short-circuited TiN(111)/Al0.67Sc0.33N(0001)/TiN(111) capacitor with a wurtzite film and Ti-terminated electrodes, 8 cation planes thick, ordered alloy with zigzag chains of the rarer cation, rock-salt TiN strained to fit the film, abrupt single-domain model, polarized from bottom to top, with one added N atom in the layer of cation plane 3 from the bottom, one per 55 Å², neutral cell by PBEsol with a finer k-mesh on r²SCAN+rVV10 geometries (remark: not checked against measurements; the electrode is strained by up to 5.6%) => formation energy of the added N, relative to N2 at 0 K, uncorrected 1.98 eV